Computed values

At the MS-PBEl level, ZrTaMo$_2$S$_8$ (Pmm2) (+2% isotropic strain within the (010) plane) shows a D(E) averaged from about 0.4 eV below to about 0.4 eV above E$_F$ of 0.503 states/eV per atom.
At the PBEsol level, ZrCr$_6$Ge$_6$ (P6/mmm) (-1.5% [0001] uniaxial strain) shows a D(E) averaged from about 0.4 eV below to about 0.4 eV above E$_F$ of 0.853 states/eV per atom, an energy difference ΔE with respect to the unstrained lattice of 3.787 meV atom⁻¹ and a σ (uniaxial, tension positive) of -5.864 GPa.
At the HSE06 level, CsUTiTe5 (Pmma) (+2.4% biaxial strain in the (001) plane, other dimensions held) shows a D(E) averaged from about 0.4 eV below to about 0.4 eV above E$_F$ of 0.270 states/eV per atom, a spin polarisation of the electronic states near the Fermi level of 35.05 % and a largest local spin magnetic moment μ$_{spin}$ of 2.103 μ_B.
According to r²SCAN+D3(BJ), TiWS$_2$Se$_2$ (P$\bar{3}$m1) (with the lattice vectors of NbWS$_2$Se$_2$) has a D(E) averaged from about 0.4 eV below to about 0.4 eV above E$_F$ of 0.248 states/eV per atom, a shear modulus (VRH average) of 29.71 GPa, an aggregate Young's modulus Y (VRH) of 74.43 GPa, a stiffness matrix element C11 of 181.2 GPa, a stiffness matrix element C12 of 54.17 GPa and a stiffness matrix element C13 of 8.29 GPa.
According to vdW-DF3-opt2, RuCoNi$_2$Si$_8$ (R$\bar{3}$m) (at 9 GPa) has a D(E) averaged from about 0.4 eV below to about 0.4 eV above E$_F$ of 0.250 states/eV per atom.
At the BEEF-vdW level, La$_2$Mn$_2$Al$_2$C (C2/m) (ferromagnetic (010) sheets with alternating magnetization) shows a D(E) averaged from about 0.4 eV below to about 0.4 eV above E$_F$ of 0.924 states/eV per atom and a largest local spin magnetic moment μ$_{spin}$ of 1.919 μ_B.
According to r²SCAN+rVV10, VCo$_3$ (P6$_3$/mmc) (-3% isotropic strain within the (10$\bar{1}$0) plane) has a D(E) averaged from about 0.4 eV below to about 0.4 eV above E$_F$ of 0.774 states/eV per atom, an energy difference ΔE with respect to the unstrained lattice of 37.07 meV atom⁻¹ and a direction-averaged in-plane stress σ$_{ip}$ (positive for tension) of -19.94 GPa.
At the HSE06+D3(BJ) level, W$_2$VSnS$_8$ (Imm2) (-2.25% isotropic strain within the (010) plane) (remark: doubtful: the cells may be in different spin or electronic states, so their differences needn't come from the stated change) shows a D(E) averaged from about 0.4 eV below to about 0.4 eV above E$_F$ of 0.148 states/eV per atom, a spin polarisation of the electronic states near the Fermi level of 21.41 % and a largest local spin magnetic moment μ$_{spin}$ of 1.399 μ_B.
At the HSE06 level, WPtGe (Pnma) (with the lattice vectors of TiPtGe) shows a D(E) averaged from about 0.4 eV below to about 0.4 eV above E$_F$ of 0.362 states/eV per atom.
According to HISS, In$_5$Ga$_3$As$_8$ (C2/m) (remark: doubtful) has a D(E) averaged from about 0.4 eV below to about 0.4 eV above E$_F$ of 0.393 states/eV per atom.
According to rev-vdW-DF2, Cr$_3$CP (Cmcm) (ferromagnetic) has a D(E) averaged from about 0.4 eV below to about 0.4 eV above E$_F$ of 1.032 states/eV per atom, a spin polarisation of the electronic states near the Fermi level of -0.38 % and a largest local spin magnetic moment μ$_{spin}$ of 0.305 μ_B.
At the TM level, FeCo$_9$Pt$_2$ (P3m1) shows a D(E) averaged from about 0.4 eV below to about 0.4 eV above E$_F$ of 0.893 states/eV per atom, a spin polarisation of the electronic states near the Fermi level of -61.43 % and a largest local spin magnetic moment μ$_{spin}$ of 2.690 μ_B.
According to vdW-DF-C09, InGa$_6$N$_4$Sb$_3$ (Cm) has a D(E) averaged from about 0.4 eV below to about 0.4 eV above E$_F$ of 0.234 states/eV per atom.
At the r²SCAN+rVV10 level, Re3Pt12Ni (P4/mmm) shows a D(E) averaged from about 0.4 eV below to about 0.4 eV above E$_F$ of 0.975 states/eV per atom, a spin polarisation of the electronic states near the Fermi level of -1.65 % and a largest local spin magnetic moment μ$_{spin}$ of 1.879 μ_B.
At the PBEsol level, TaCo4Ge6 (I-42m) (on the lattice of HfCo4Ge6) (remark: doubtful: the average over energy may be far from the value at the Fermi level itself, and can even change the other way) shows a D(E) averaged from about 0.4 eV below to about 0.4 eV above E$_F$ of 0.568 states/eV per atom.
At the HSE06 level, Rh4Ni3PtGe4 (P-43m) (at 6 GPa) shows a D(E) averaged from about 0.4 eV below to about 0.4 eV above E$_F$ of 0.336 states/eV per atom.